First-principles data

CsAuF₆(112̄0) (R3̄), film 11.9 angstroms in thickness; HSE06 hybrid DFT; surface energy per unit area 0.1 J m-2
Ti₆N (P3̄1m), neutral vacancy on the N sublattice, 28-atom simulation cell; r2SCAN meta-GGA; density of states within about 0.4 eV of the Fermi energy 0.872 states/eV per atom
La₃Pd (Cmcm), neutral vacancy on the Pd sublattice, 24-atom simulation cell; r2SCAN+SOC; density of states within about 0.4 eV of the Fermi energy 1.325 states/eV per atom
TiTaMo₂(001) (Cmcm), film 9.0 angstroms in thickness; GGA-PBEsol; work function Φ 4.7 eV
Mn₃Fe₄ (R3m); MACE-MPA-0 (machine-learned potential) (remark: not the ground state); V/N 11 Å³/atom
Hf₂ZrTiSe₈ (C2/m), isolated sheet, thickness of 2 layers; HSE06+D3; calculated bandgap 0.8 eV
Ti₄Al (Imma); r2SCAN+D3(BJ); calculated bandgap 0.0 eV
TiW₂(001) (I4/mmm), film 4.7 angstroms in thickness; WC; work function Φ 3.8 eV
BiSBr (P21/m), sheet, 1 layer; TASK; conduction-band effective mass 0.36 m₀
Cr₅WOs₂S₈ (P1); MACE-MPA-0 (machine-learned potential); Debye temperature derived from elastic moduli 295.5 K
YSc₂Al (P4mm); GGA-PBEsol; density of states within about 0.4 eV of the Fermi energy 1.181 states/eV per atom
ZrTaC₂(100) (P4/nmm), film 4.8 angstroms in thickness; r2SCAN+SOC (remark: doubtful: it includes the strain energy of another functional's geometry); surface energy per unit area 3.5 J m-2